amorphous HfO2 with 6.7 OH per 100 Å² of surface, reaction SiMe3(NHSiMe3) → SiMe3* + NHSiMe3* (with one of the surface's OH pulled off it and onto the Si, so that the unit has no bond to the surface; SiMe3(NHSiMe3) = hexamethyldisilazane), 1.19 nm² cell by optB88-vdW//r²SCAN+rVV10 (remark: r2SCAN+rVV10 missed its lab check on barriers; one patch of a glass that a learned potential made) -> activation energy from the adsorbed state 1.27 eV, transition-state level, with the zero of energy at the separated reactants 0.06 eV
bare W(110), reaction Hf(NMe2)4 → Hf(NMe2)3* + NMe2* (Hf(NMe2)4 = tetrakis(dimethylamido)hafnium) at a full inhibitor layer of 1-hexene (bound by BuCHCH2 → C6H11* + ½ H2; 3.4 per nm²), less one molecule per cell,, 1.48 nm² cell, gas at 10 Pa by transition-state theory on rev-vdW-DF2//r²SCAN+rVV10 (remark: not checked against measurements; with estimated vibrations) -> log10 of the rate constant from the adsorbed state in s⁻¹ at 250 °C -9.6
H-covered Ru(0001) (1 ML, fcc sites), methoxo(methyl)bis(methylcyclopentadienyl)hafnium adsorbed, 1.01 nm² cell by r²SCAN+rVV10 (remark: crowded by its periodic images) -> Δμ per cell on adsorption (positive for positive end outward) 0.34 e Å, ΔWF upon adsorption -0.61 eV, zero-point vibrational energy correction to E_ads 0.00 eV, ΔS_ads (harmonic, 250 °C, 1 bar) -206 J/(mol K)
amorphous WO3, OH coverage 4.1 nm⁻² (native WOx model), tricarbonyl(cycloheptatriene)molybdenum adsorbed, 1.46 nm² cell, gas at 10 Pa by transition-state theory on rev-vdW-DF2//r²SCAN+rVV10 (remark: not checked against measurements; one patch of a glass that a learned potential made) -> log10(θ) at adsorption-desorption equilibrium for the intact molecule, 250 °C, reactions ignored -7.4
Cu(100) (clean surface), reaction [C4H9S]* + Hf(NMe2)4 → NMe2* + [C4H9S]Hf(NMe2)3* (Hf(NMe2)4 = tetrakis(dimethylamido)hafnium) at a full inhibitor layer of butanethiol (bound by BuSH → C4H9S* + ½ H2; 5.9 per nm²), 1.01 nm² cell, gas at 10 Pa by transition-state theory on rev-vdW-DF2//r²SCAN+rVV10 (remark: not checked against measurements; a higher saddle may lie on the way; a product has no bond to the surface, and might desorb; a surface atom is drawn up, over an unknown barrier; an inhibitor lifts off the surface, over an unknown barrier; from a constrained structure, not a true saddle; includes a rearrangement of the surface; the product can fall back, so it assumes a further step that takes 1 s; the separated products may be too high; the top may be a constrained point on the way into the layer; with estimated vibrations) -> log₁₀ of the net reaction rate per surface site (s⁻¹) at 150 °C, side reactions ignored -35.6, log₁₀ of the net reaction rate per surface site (s⁻¹) at 250 °C, side reactions ignored -32.3, log₁₀ of the net reaction rate per surface site (s⁻¹) at 350 °C, side reactions ignored -30.1
amorphous SiO2 with 4.1 OH per 100 Å² of surface, hydridodimethylaluminium adsorbed, 1.45 nm² cell by transition-state theory on r²SCAN+rVV10 (remark: not checked against measurements; one patch of a glass that a learned potential made; the slab has a lower form) -> Arrhenius E_des for intact molecular desorption at 250 °C 1.29 eV, log₁₀ of the Arrhenius prefactor for desorption of the intact molecule, in s⁻¹, at 250 °C 18.2, base-10 logarithm of the rate constant for desorption of the intact molecule in s⁻¹ at 150 °C 2.8, base-10 logarithm of the rate constant for desorption of the intact molecule in s⁻¹ at 250 °C 5.7, base-10 logarithm of the rate constant for desorption of the intact molecule in s⁻¹ at 350 °C 7.7, base-10 logarithm of the rate constant for desorption of the intact molecule in s⁻¹ at 450 °C 9.1
bare Ir(111), reaction Ru(EtCp)2 → Ru(EtCp)* + EtCp* (Ru(EtCp)2 = bis(ethylcyclopentadienyl)ruthenium) at a full inhibitor layer of aniline (bound by aniline → aniline*; 1.3 per nm²), less one molecule per cell,, 1.59 nm² cell by rev-vdW-DF2//r²SCAN+rVV10 (remark: not checked against measurements) -> E(adsorbed products) − E(separated reactants) -2.62 eV
Pt(111) (clean surface), tricarbonyl(trimethylenemethane)ruthenium adsorbed on a full inhibitor layer of 3-hexyne (bound by hexyne → C6H9* + ½ H2; 3.0 per nm²), 1.67 nm² cell, gas at 10 Pa by transition-state theory on rev-vdW-DF2//r²SCAN+rVV10 (remark: not checked against measurements; with estimated vibrations) -> log10(θ) at adsorption-desorption equilibrium for the intact molecule, 250 °C, reactions ignored -9.2
pristine TiN(100), GaCl3 adsorbed on a full inhibitor layer of butanethiol (bound by BuSH → C4H9S* + ½ H2; 5.6 per nm²), less one molecule per cell,, 1.78 nm² cell by rev-vdW-DF2//r²SCAN+rVV10 (remark: not checked against measurements; the reference layer relaxed to a lower form) -> molecular ΔE_ads (negative for binding) -0.42 eV
Co(0001) (clean surface), reaction [C5H7O2]* + CoCp(CO)2 → [C5H7O2]Co(C5H5)(CO)* + CO (CoCp(CO)2 = dicarbonyl(cyclopentadienyl)cobalt) at a full inhibitor layer of acetylacetone (enol) (bound by Hacac → C5H7O2* + ½ H2; 2.7 per nm²), 1.47 nm² cell by rev-vdW-DF2//r²SCAN+rVV10 (remark: not checked against measurements) -> E(adsorbed products) − E(separated reactants) 1.62 eV, reaction energy from the separated reactants to the separated products 1.70 eV
Mo(110) (clean surface), reaction [C6H12BO2]* + MoCl5 → Cl* + [C6H12BO2]MoCl4* at a full inhibitor layer of pinacolborane (bound by HBpin → BC6H12O2* + ½ H2; 2.6 per nm²), 1.54 nm² cell, gas at 10 Pa by transition-state theory on r²SCAN+rVV10 (remark: not checked against measurements; each molecule is taken to wait as the bound ion; from a constrained structure, not a true saddle; the adsorbed precursor is ionized, so this holds only at about one per cell; the top is only an upper limit; the top may be a constrained point on the way into the layer; with estimated vibrations) -> Arrhenius activation energy Ea with the adsorbed state as initial state, T = 400 °C 0.93 eV, lg(A/s⁻¹) for the forward reaction of the adsorbed reactant, T = 400 °C 12.4, log10 of the rate constant from the adsorbed state in s⁻¹ at 400 °C 5.4
NH2- and H-passivated Si(100)-(2×1) with one of each on every dimer and the NH2 groups lined up on a single side of the row, reaction Si-H* + Ru(dmbd)(CO)3 → Si-Ru(CO)3(dmbd·H)* (Ru(dmbd)(CO)3 = tricarbonyl(2,3-dimethylbutadiene)ruthenium), 1.18 nm² cell, gas at 10 Pa by transition-state theory on r²SCAN+rVV10 (remark: this method missed its lab check on sticking probabilities; the product can fall back, so it assumes a further step that takes 1 s; the saddle may be that of another motion; with estimated vibrations) -> log₁₀ of the net reaction rate per surface site (s⁻¹) at 150 °C, side reactions ignored -14.1, log₁₀ of the net reaction rate per surface site (s⁻¹) at 250 °C, side reactions ignored -13.1, log₁₀ of the net reaction rate per surface site (s⁻¹) at 350 °C, side reactions ignored -13.3, log₁₀ of the net reaction rate per surface site (s⁻¹) at 450 °C, side reactions ignored -13.5
bare cubic TaN(100), distorted, reaction BuSH → SBu* + H* (by S-H scission, with the H going to the surface's N; BuSH = butanethiol), 1.54 nm² cell by r²SCAN+rVV10 (remark: a structure isn't fully relaxed; the ideal slab's distortion is peculiar to this cell) -> Bader charge on the reacting Ta atom in the transition state 1.91 e, Bader charge on the reacting N atom in the transition state -1.74 e, Bader charge on the reacting S atom in the transition state -0.40 e, Bader charge on the reacting H atom in the transition state 0.27 e
amorphous MoO3 with 4.1 OH per nm² (a model of molybdenum's native oxide), reaction C4H10O3P* + H2 → BuPO3H2 + H* at a full inhibitor layer of butylphosphonic acid (bound by BuPO3H2 + OH* → PC4H10O3* + H2O; 3.4 per nm²), 1.46 nm² cell, gas at 10 Pa by transition-state theory on r²SCAN+rVV10 (remark: this method missed its lab check on layers' densities and losses; an upper limit; from a constrained structure, not a true saddle; one patch of a glass that a learned potential made; the reference surface relaxed to a lower form; with estimated vibrations) -> log₁₀ of the net reaction rate per surface site (s⁻¹) at 150 °C, side reactions ignored -14.6, log₁₀ of the net reaction rate per surface site (s⁻¹) at 250 °C, side reactions ignored -10.0, log₁₀ of the net reaction rate per surface site (s⁻¹) at 350 °C, side reactions ignored -7.5, log₁₀ of the net reaction rate per surface site (s⁻¹) at 450 °C, side reactions ignored -5.8
(2×1)-reconstructed Si0.5Ge0.5(100) with each dimer atom capped by one H, reaction Si-H* + MoO2Cl2 → Si-(MoO2Cl2·H)*, 1.22 nm² cell by r²SCAN+rVV10 (remark: one random arrangement of the alloy) -> H–Mo separation at the saddle point for the bond that forms 1.87 angstrom, O–Si separation at the saddle point for the bond that forms 1.98 angstrom, Si–H separation at the saddle point for the bond that breaks 1.63 angstrom, lower bound on the imaginary frequency of the transition state 90 cm^-1